DFT results

MgZnPbTiO6 [R3]; PBEsol+SOC; hole mass (harmonic mean over directions): 1.666 m_e